DFT results

compound, symmetry, theory, ¹²¹Sb quadrupole coupling constant [mm/s]
cubic BaSbO₃, Fm3̄m, r2SCAN+rVV10, 0.00